First-principles data

crystal	symmetry	case	functional	remark	conduction band minimum below the vacuum level [eV]	experimental value
brucite MgH$_2$O$_2$	-	two-dimensional crystal, 1 layer	PBE0@PBE	-	0.6	-
CdBiO$_2$Cl	No. 11	two-dimensional crystal, 1 layer	HSE06@PBE	-	3.5	-
InGaSe$_2$	No. 160	two-dimensional crystal, 2 layers	HSE06@PBE	doubtful	4.4	-
Mo$_2$S$_3$Se	-	two-dimensional crystal	LDA	doubtful	4.0	-
WMoTe$_4$	No. 51	two-dimensional crystal, 1 layer	LDA	-	4.1	-
Sn$_2$GeSSe$_5$	-	two-dimensional crystal	PBEsol	doubtful	5.5	-
Pb5S4Se	Immm	(010) surface, 8.9 Å film	PBEsol	-	3.6	-
Pb$_5$SSe$_2$Te$_2$	No. 160	(010)-oriented surface, 4.4 Å film	PBE	-	3.3	-
HfSiC$_2$	No. 160	(11-20)-oriented surface, 6.6 Å film	RPBE	-	2.8	-
Pb$_2$SeTe	No. 26	(010)-oriented surface, 15.0 Å film	PBE	-	3.2	-
Pb3S2Se	P-3m1	(10-10) surface, 11.0 Å film	HSE03	-	3.9	-
hafnium(IV) silicate	No. 141	(110)-oriented surface, 9.3 Å film	PBEsol	-	3.5	-
moly disulfide	-	two-dimensional crystal	PBE	-	4.3	-
diniobium pentoxide	No. 59	(010)-oriented surface, 12.9 Å film	r2SCAN	-	4.3	Nb2O5 (phase not stated): electron affinity = 4.25 eV
Pb$_6$S$_3$Se$_2$Te	No. 12	(100)-oriented surface, 19.2 Å film	PBEsol	-	4.2	-
YScAlN3	C2/m	(100) surface, 14.4 Å film	LDA	-	2.7	-
HfTiO4	C2/m	(100) surface, 18.1 Å film	r2SCAN	-	3.6	-
titanium(IV) oxide(B)	No. 12	(001)-oriented surface, 12.5 Å film	PBEsol	-	4.4	TiO2 (rutile, P42/mnm): electron affinity = 3.9 eV (approximate)
La$_4$Y$_2$O$_9$	No. 12	(001)-oriented surface, 8.8 Å film	PBE	-	1.5	-
Ga$_2$AlN$_3$	No. 156	(11-20)-oriented surface, 8.0 Å film	WC	-	3.9	-
Ti$_2$N$_2$O	No. 9	(010)-oriented surface, 5.1 Å film	r2SCAN	-	4.2	-
InGaN$_2$	No. 160	(11-20)-oriented surface, 5.1 Å film	PBE	-	4.6	-
corundum-type In2O3	R-3c	(0001) surface, 7.3 Å film	HSE06@PBE	-	4.7	In2O3 (Ia-3): electron affinity = 4.3 eV
Bi$_2$Sb$_2$SeTe$_5$	No. 12	two-dimensional crystal, 3 layers	HSE06@PBE	-	4.4	-
GeSb2Te4	R3m	sheet, 1 layer	HSE06	doubtful	4.1	-
Ti2SnGeO8	Immm	(010) surface, 9.8 Å film	r2SCAN	-	6.3	-
PbBr2	P3m1	sheet, 4 layers	rVV10	doubtful	4.6	-
ZrSiC2	P63mc	(11-20) surface, 6.7 Å film	PBE	-	2.7	-
diantimony triselenide	No. 62	two-dimensional crystal, 3 layers	PBE+D2	-	4.2	Sb2Se3 (Pnma): electron affinity = 4.15 eV
SnSSe	No. 11	two-dimensional crystal, 2 layers	PBE+D3	-	5.6	-
GaBAl$_2$As$_2$Sb$_2$	No. 8	(010)-oriented surface, 10.0 Å film	PBEsol	-	4.4	-
YAlO3	R-3c	(11-20) surface, 10.5 Å film	PBEsol	-	2.5	-